Simulation summary

We ran HSE06-D3(BJ)//r²SCAN+rVV10 on the reaction Y-O-H* + HfCl4 → Y-O-HfCl3* + HCl (next cycle's ligand exchange; following O-H* + YCp3 → O-Y(C5H5)2* + CpH and then O-Y(C5H5)2* + H2O → O-Y(C5H5)(OH)* + CpH and then O-Y(C5H5)(OH)* + H2O → O-Y(OH)2* + CpH; the grafted Y is bonded to three O and one OH of the surface) on α-cristobalite SiO2(101) with 4.9 Q3 silanols (single Si-OH) per nm² (A = 1.63 nm² per surface cell) (remark: not checked against measurements; a surface group had already gained or lost an atom, unlike in the equation; the starting fragment isn't quite the equation's) and found that its E_ads before reaction (negative = bound) is -2.66 eV, its reaction energy after desorption of the gaseous product, relative to the separated reactants is -0.71 eV, its ΔE_rxn from the separated reactants to the separated products, at the most favourable site found is -0.81 eV, its energy of the adsorbed products relative to the separated reactants, before desorption is -1.34 eV and its product desorption energy is 0.63 eV.
When a C atom (in C6H15O3Si; bonded to 2 H, O and C; C-O 1.44 Å, C-C 1.52 Å) of the adsorbed product of the step O-H* + Si(OEt)4 → O-Si(OEt)3* + EtOH on a-InGaZnO4 functionalized with OH at 6.9 groups/nm² (0.86 nm⁻² coverage) is calculated with HSE06 ΔSCF on r²SCAN+rVV10 geometries (remark: not checked against measurements; one small patch, and a learned potential made the glass; the surface is metastable, as it has a lower form; the product may have lower forms), the core-level C 1s binding-energy shift (relative to C bonded to 2 H, O and C in gaseous Si(OEt)4) is -0.88 eV.